Calculated properties

When the initial uptake of MoCl5 after the inhibitor (dimethylamino)trimethylsilane (100 Pa; a full layer wherever it stays) on clean molybdenum (110) versus OH-terminated amorphous SiO2 (4.1 OH/nm²) (precursor pressure of 10 Pa) is calculated with transition-state theory on optB88-vdW//r2SCAN+rVV10 (no better than guessing on published processes) (remark: r2SCAN+rVV10 missed its lab check on sticking probabilities; first steps on ideal surfaces, not a film's selectivity; one patch of a glass that a learned potential made; the slab has a lower form; this approach missed its lab check on selectivity; uptake on Mo(110) may be too high), the log10 of the uptake rate on Mo(110) over that on SiO2 (250 °C) is 13.7.